Calculated properties

Compound & System & Theory & Remark & Shortest bond from adsorbate In to surface Si [Å] & Largest change in In-C bond length on adsorption [Å] \\
\hline
InMe3 adsorbed on bare Si(111), with adatoms and rest atoms (2×2) & adsorbed as the whole molecule, 0.65 per square nanometre & r2SCAN+rVV10 & at best metastable, as a reacted form is lower in r2SCAN+rVV10 & 2.75 & 0.032 \\